Computed values

nitrogen-doped polar orthorhombic Hf$_{0.5}$Zr$_{0.5}$O$_{2}$ (space group Pca2_1), N on 3.12% of anion sites, compensating V_O on 1.56% of O sites ((111) epitaxial film, biaxial strain of -2%, alloy modelled by one Hf$_{16}$Zr$_{16}$O$_{61}$N$_{2}$ SQS, spatially uniform switching by oxygen transit through the metal planes, via Pbcm) was studied in r2SCAN+rVV10 (remark: this method missed its lab check; real films switch at far lower fields), where its intrinsic E$_{c}$ from the steepest slope of the path (forward) equals 17.4 MV/cm and its backward intrinsic coercive field (maximum-slope estimate from the switching path) equals 17.3 MV/cm.

Within r2SCAN+rVV10, cadmium-doped wurtzite ZnO (8.33% of cation sites) ((0001) epitaxial film, 0% biaxial strain, alloy modeled by one Zn$_{44}$Cd$_{4}$O$_{48}$ SQS, polarization reversal of 48 formula units along the lowest path found without constraints) (remark: not checked against measurements) is found to have a polarization switching barrier of 64.9 meV per formula unit.

pyridine adsorbed on diamond(111), with one H on each top C atom (coverage 1.14 per nm², intact) was studied in HSE06-D3//r2SCAN+rVV10 (remark: not checked against measurements), where its adsorbate binding energy E$_{b}$ (more negative = stronger binding) equals -0.43 eV.

An O atom (bonded to 4 In; 3.75 Å from the defect) at interstitial H (charge +1; as a hydroxyl; nearest metals In at 2.4 Å, In at 2.6 Å, Zn at 2.8 Å, In at 2.8 Å and In at 2.8 Å) in amorphous In-Zn mixed oxide with a molar In-to-Zn ratio of 5:1 was studied in r2SCAN (remark: not checked against measurements; a learned potential made the glass; without the cell's charged background, about 0.2 eV higher per unit of positive charge; with the core hole its sign may differ), where its initial-state O 1s core-level binding energy shift relative to the O average in the defect-free film equals 0.23 eV and its change in the atom's initial-state O 1s binding energy on introducing the defect equals 0.25 eV.

Within r2SCAN, a Ga atom (bonded to 5 O; to 4 O without the defect; 3.33 Å from the defect) at an O vacancy (charge +2; the missing O was bonded to 3 In; nearest metals In at 1.8 Å, In at 2.1 Å, In at 2.5 Å, In at 3.3 Å and Ga at 3.3 Å) in amorphous In-Ga mixed oxide with a molar In-to-Ga ratio of 2:1 (remark: not checked against measurements; a learned potential made the glass; includes a lasting rearrangement of the glass; without the cell's charged background, about 0.2 eV higher per unit of positive charge; with the core hole its sign may differ) is found to have an initial-state Ga 1s core-level binding energy shift relative to the Ga average in the defect-free film of 0.07 eV and a change in the atom's initial-state Ga 1s binding energy on introducing the defect of 0.04 eV.

Within rev-vdW-DF2, the reaction N2H4* → 2 NH2* on Ru(0001) precovered with 2.9 tmm per nm² (1.02 nm² cell, tmm: trimethylenemethane) is found to have a N···N distance in the TS, breaking bond of 1.86 Å, a magnitude of the TS imaginary frequency with the slab atoms held fixed of 400 cm⁻¹, a q$_{ads}$(TS), net Bader charge of -0.12 e and a ZPE correction to the forward barrier of -0.11 eV.

Within PBEsol ΔSCF on HSE06 geometries, an N atom (bonded to 3 Si at 1.69 to 1.94 Å; 4.3 Å from the defect's centre; 1.8 Å into the amorphous Si4O5N2 from the interface) at a Si dangling bond (backed by three Si, a model of the Pb1 centre) with added O (charge -1; 0.2 Å into the Si from the interface) in a stack of Si4O5N2 on Si(001) (remark: atoms' shifts narrowly missed their lab check; one small model of the interface) is found to have a N 1s binding energy shift relative to the average inside the defect-free amorphous Si$_{4}$O$_{5}$N$_{2}$ of -1.99 eV, an initial-state (IS) core-level shift ΔE$_{IS}$ of N 1s, with the mean binding energy inside the defect-free amorphous Si$_{4}$O$_{5}$N$_{2}$ taken as zero of -1.51 eV and a core-hole screening part of the nitrogen 1s XPS peak shift from the mean position inside the defect-free amorphous Si$_{4}$O$_{5}$N$_{2}$ layer of -0.48 eV.

A Ti atom (bonded to 4 N at 2.05 to 2.13 Å and 2 O at 2.14 to 2.21 Å; bonded to the added N; in the electrode's outer plane that the polarization points towards) at N on O's site (1.5 Å outside the electrode's outer plane that the polarization points towards) in a stack of o-Hf$_{0.5}$Zr$_{0.5}$O$_{2}$ layer with TiN(111) contacts on both sides and a surplus of 5.6 O atoms per nm² was studied in r2SCAN ΔSCF (remark: atoms' shifts narrowly missed their lab check; one small model of the interface; the oxide has a head-to-head domain wall), where its Ti 2p core-level shift relative to the same atom in the defect-free structure equals -0.02 eV.

Pd diffusing by the vacancy mechanism in molybdenum hemicarbide (Mo$_{2}$C) (#60) (substituting for Mo, with an Mo vacancy partner, cell setting a < c < b) was studied in PBEsol on r2SCAN geometries (remark: not checked against measurements; activation energies built on it missed their lab check), where its E$_{m}$ along [001] equals 2.96 eV, its upper-bound migration barrier for diffusion in the (010) plane equals 3.09 eV, its upper-bound activation energy for migration in three dimensions equals 3.09 eV and its peak energy of the highest impurity–vacancy exchange step, measured from the most strongly bound impurity–vacancy pair equals 1.98 eV.

Within r2SCAN, Cd$_{\mathrm{i}}$ in Ta$_{4}$N$_{5}$ (#87) is found to have a net Bader charge of cadmium of 1.09 e, a local magnetic moment on Cd of 0 μ_B, a relaxation volume ΔV$_{rel}$ of 11.3 Å³ and a d$_{min}$(Cd-N) of 2.25 Å.

The recoil ejection of H from the surface of a-SiO$_{2}$, 2.1 –OSiMe3 + 2.1 –OH per nm² (one trajectory with 8.55 eV imparted along the outward normal to H lying 3.80 Å below the uppermost atom and held to the surface by 1 H-O bond, 1.45 nm² surface cell at 0 K) was studied in r2SCAN molecular dynamics (remark: a learned potential made the glass), where its restoring force on H at 1.36 fs equals 4.11 eV/Å, its restoring force on H at 2.89 fs equals 4.59 eV/Å, its restoring force on H at 4.75 fs equals 2.82 eV/Å, its restoring force on H at 6.94 fs equals 1.16 eV/Å, its restoring force on H at 9.31 fs equals 0.51 eV/Å and its restoring force on H at 12.18 fs equals 0.40 eV/Å.

Mg diffusion along the coincidence interface of Cu(111) with N-terminated wurtzite AlN(000-1) (domain-matched at 13:9 surface unit cells, 13.9° twist, AlN carrying strains of -2.2% and -2.2%) was studied in PBEsol (remark: the same calculation in r2SCAN missed its lab check; an idealized interface; the cell's two interfaces act on each other across the thin layer), where its E$_{m}$ of the substitutional Mg–Cu vacancy pair along [$\bar{1}$01] equals 1.63 eV, its E$_{m}$ of the substitutional Mg–Cu vacancy pair along [1$\bar{2}$1] equals 1.63 eV, its E$_{m}$^[$\bar{1}$01] (Mg interstitial/interstitialcy) equals 1.31 eV and its E$_{m}$^[1$\bar{2}$1] (Mg interstitial/interstitialcy) equals 1.31 eV.

Cu$_{\mathrm{i}}$ in monoclinic hafnium dioxide (charge state +1, free-carrier scattering neglected, defect concentration 1 × 10²⁰ cm⁻³, directionally averaged) was studied in r2SCAN + T-matrix and Boltzmann transport (remark: this method missed its lab check on dopants that give free carriers; the defect's scattering is probably a little low; the host's anharmonic force constants fit less well than usual), where its lattice thermal conductivity reduction at 300 K equals 13 % and its Δ(1/κ) at 300 K equals 12 m K/kW.

An In atom (bonded to 6 O at 2.09 to 2.25 Å) in amorphous In$_{2}$O$_{3}$ (undefected host, quenched structure no. 7) was studied in r2SCAN (remark: such values missed their lab check, which had only other elements; a learned potential made the glass), where its ¹¹⁵In C_Q equals -118 MHz and its EFG asymmetry parameter η equals 0.29.

Within r2SCAN, the In$_{\mathrm{Ga}}$-B$_{\mathrm{Ga}}$ complex in wurtzite gallium mononitride (charge +1, C1 symmetry, local vibrational mode: the 6th highest of 9, mostly of atoms other than the defect's B, in a phonon gap) (remark: its lab check passed, but had no case like this) is found to have a change in harmonic vibrational frequency upon ¹⁵N labeling of one ¹⁴N located 1.51 Å from the B of the defect of -7.8 cm⁻¹.

Within HSE06, a single arsenic vacancy near the interface of fully strained In$_{0.5}$Ga$_{0.5}$P on (001)-oriented GaAs (2.1 Å into the GaAs from interface 1, at a site bonded to 4 Ga, Fermi level at the VBM of GaAs, against grey As) (remark: one site in one model; not checked against measurements) is found to have a defect formation energy in charge state +3 of 3.19 eV, a defect formation energy in charge state +2 of 3.26 eV, a defect formation energy in charge state +1 of 3.02 eV, a defect formation energy in charge state 0 of 3.78 eV and a defect formation energy in charge state -1 of 4.47 eV.

a bilayer of ZrSSe (Se-Zr-S from the bottom) on ZrS$_{2}$ in AbC AcB stacking (site order bottom to top, uppercase = anion, coherently strained layers) was studied in rev-vdW-DF2 (remark: not checked against measurements), where its valence band edge referenced to the upper vacuum level equals -5.927 eV and its conduction band edge with respect to the vacuum level above the slab equals -5.373 eV.

An O atom (bonded to 2 In, 1 Ga and 1 Zn; 3.46 Å from the defect) at an O vacancy with one H 4.2 Å away (charge -1; as H on metal; the missing O was bonded to 2 In, 1 Ga and 1 Zn; the metals nearest to the vacant site are In at 1.6 Å, In at 2.0 Å, Zn at 2.2 Å, Ga at 3.3 Å and Ga at 3.4 Å) in amorphous InGaZnO$_{4}$ was studied in LAK on r2SCAN geometries (remark: such values missed their lab check; a learned potential made the glass; metals trap two of the electrons, and in HSE06 such forms are almost never as stable as charge +1), where its ¹⁷O quadrupole coupling C_Q (eQV_zz/h) equals -2.21 MHz.

diamond-structure Ge (Fd-3m) in which Ti replaces 0.781% of the atoms (N_Ti = 3.4×10²⁰ cm⁻³) (periodic dopants in the neutral charge state, undoped r2SCAN lattice vectors, spin-orbit effects omitted, bottom of the conduction band taken at L) was studied in TASK on r2SCAN geometries (remark: not checked against measurements), where its mean energy of the Ti d level in the conduction band relative to the VBM equals 1.07 eV, its minimum energy E$_{min}$ of the Ti d-derived band in the CB (vs. VBM) equals 0.74 eV, its top of the Ti d states in the conduction band, measured from the valence band maximum equals 1.88 eV, its occupancy of the Ti d level in the conduction band equals 0.0 % and its degree of localisation on Ti of the Ti d level in the conduction band equals 64 %.

The Ni$_{\mathrm{i}}$-In$_{\mathrm{Si}}$ complex in diamond cubic elemental silicon (net magnetization 0 μB (q = +1), 1 μB (q = 0)) was studied in r2SCAN (remark: such values missed their lab check), where its E$_{rel}$ (q = +1, from the q = 0 geometry) equals 0.05 eV, its S (q = +1, from the q = 0 geometry) equals 2.0, its 1D effective phonon energy ħΩ, charge +1, +1/0 CCD equals 23 meV, its E$_{rel}$ (q = 0, from the q = +1 geometry) equals 0.05 eV, its S (q = 0, from the q = +1 geometry) equals 2.1 and its 1D effective phonon energy ħΩ, charge 0, +1/0 CCD equals 25 meV.

Within PBEsol, interstitial Be (Be$_{\mathrm{i}}$) diffusion in sinoite (disilicon dinitride oxide) (path: the lowest for long-range travel along one line, charge +2) (remark: not checked against measurements) is found to have a migration energy of 0.90 eV.

Within B3LYP-D4/C-PCM, B–O bond scission by HF(aq) in the B(OH)$_{2}$-OSi(OH)$_{3}$ cluster model of borosilicate glass (6 additional explicit water molecules, 1 M etchant, associative mechanism) (remark: this method missed its lab check) is found to have a free energy difference at 25 °C between the two points that fix the ωB97M-V barrier (upper minus lower) of 34.3 kJ mol⁻¹.

Within LAK on r2SCAN geometries, cubic SrTiO$_{3}$ (Pm-3m) with Nb at 3.7% of the Ti positions and a dopant density of 6.2 × 10²⁰ /cm³ (without spin-orbit coupling, periodic arrangement of neutral dopant atoms, undoped bulk r2SCAN cell dimensions) (remark: not checked against measurements; forms that distort the whole host were lower) is found to have an electron Fermi energy referenced to the conduction band edge of 0.111 eV.

N$_{2}$ adsorbed on the MeCp-precovered Rh(111) surface (1.9 MeCp/nm²) (surface cell area 1.57 nm²) was studied in r2SCAN+rVV10//rev-vdW-DF2 (remark: the same calculation in rev-vdW-DF2 missed its lab check on clean surfaces; the slab's lower magnetic state isn't used), where its adsorption energy ΔE$_{ads}$ (exothermic negative) equals -0.75 eV.

Within DD-PBE0 on r2SCAN+rVV10 geometries, rutile-phase TiO$_{2}$ containing 2 Sc and 1 Mo in place of Ti atoms per 16 formula units (lowest-energy configuration found, zero stress, space group Fmm2) (remark: not checked against measurements; the rutile cell can't hold a distortion that may lower it; functionals give different space groups) is found to have a computed bandgap energy of 2.92 eV.

a bilayer of boron phosphide on MoSSe (Se-Mo-S from the bottom) in AbA Ac stacking (sites lettered from the bottom, anions in capitals, strained to a common lattice) was studied in rev-vdW-DF2 (remark: not checked against measurements; sensitive to the choice of valence shells), where its relative stacking energy (reference: AbA Ba) equals 26.83 meV per unit cell and its van der Waals gap (distance between facing atomic planes) equals 3.632 Å.

gaseous Bi(SiH3)2 (name: bis(silyl)bismuth) was studied in binary-encounter-Bethe (BEB) theory on G0W0 levels//ωB97X-D3(BJ) (remark: this method missed its lab check), where its peak value of the total electron ionisation cross-section Q$_{ion}$ equals 15.4 Å².

Within r2SCAN with half a core hole, an O atom (neighbours Ga at 1.90 Å (which has 4 O), Ga at 1.94 Å (4 O), Zn at 2.11 Å (4 O), In at 2.39 Å (5 O)) in amorphous In-Ga-Zn oxide (In:Ga:Zn = 1:2:1) (defect-free, quenched sample 6, 1 eV broadening, energy scale calibrated to ZnO's measured peak) (remark: not checked against measurements; a learned potential made the glass) is found to have an O K-edge absorption cross section at the 1st of 2 peaks of 1.38 Mb and an O K-edge absorption cross section at the 2nd of 2 peaks of 1.25 Mb.

Within DLPNO-CCSD(T)/CBS//B3LYP-D4 plus ωB97M-V/SMD solvation with no outer waters, the equilibrium [Ge(OH)$_{5}$]⁻ + C$_{2}$H$_{5}$NO$_{2}$ ⇌ [Ge(C$_{2}$H$_{3}$NO$_{2}$)(OH)$_{3}$]⁻ + 2 H$_{2}$O in aqueous solution (ligand, in any protonation state: acetohydroxamate) (remark: not checked against measurements, and ωB97M-V/SMD's mean absolute error on binding constants is 9.3 log units) is found to have a base-10 logarithm of the equilibrium constant at 25 °C of 9.2.

Within HSE06 (partly with r2SCAN force constants) + T-matrix and Boltzmann transport, Al$_{\mathrm{i}}$ in rutile germanium oxide (charge state +3, free-carrier scattering neglected, defect concentration 1 × 10²⁰ cm⁻³, directionally averaged) (remark: the same calculation in r2SCAN missed its lab check on dopants that give free carriers; the defect's scattering is probably a little low) is found to have a phonon thermal conductivity at 300 K with mean free paths limited to 20 nm by boundary scattering of 11.1 W/mK, a phonon thermal conductivity at 300 K with mean free paths limited to 100 nm by boundary scattering of 17.0 W/mK and a phonon thermal conductivity at 300 K with mean free paths limited to 1000 nm by boundary scattering of 24.4 W/mK.

Within binary-encounter-Bethe (BEB) theory on Hartree-Fock orbitals with an ωB97M-V threshold, gaseous V(NEtMe)3 (name: tris(ethylmethylamido)vanadium) (remark: not checked against measurements; its ionization threshold is unsure) is found to have a total electron ionization cross section at 8 eV of 0.155 Å².

Within r2SCAN+rVV10//rev-vdW-DF2, the net deposition reaction ZrCl$_{4}$ (g) + 4⁄3 Si$_{3}$H$_{8}$ (g) -> ZrSi$_{2}$ (s) + 2 SiCl$_{2}$ (g) + 16⁄3 H$_{2}$ (g) (remark: this method missed its lab check, putting depositions too far uphill) is found to have an electronic energy change of the reaction, ΔE of 3.32 eV, a Gibbs reaction energy at 200 °C, all gases at 1 bar each of 0.43 eV, a Gibbs reaction energy at 300 °C, all gases at 1 bar each of -0.10 eV and a Gibbs reaction energy at 400 °C, all gases at 1 bar each of -0.64 eV.